compound & symmetry & case & theory & remark & result \\
\hline
NaAgGa$_2$S$_2$Te$_2$ & C2 & on the lattice of NaAgAl2S2Te2 & DFT-r2SCAN & doubtful: two programs disagree under PBEsol & mean Ga-site bond distance (CN = 2) 2.303 Å \\
TaRuIrRh & Pmmm & on the lattice of TaRuIrCo & LAK & - & average DOS within approximately ±0.2 eV of the Fermi level 0.648 states/eV per atom; mean magnitude of the group velocity on the Fermi surface 5.144 10⁵ m/s \\
ScAl$_2$N$_3$ & I-4m2 & - & BEEF-vdW & without LO-TO splitting & ω$_{max}$(Γ) 736 1/cm \\
In$_2$AlAs$_3$ & P-3m1 & - & DFT-PBEsol & - & average volume per atom 21.1 Å³ per atom \\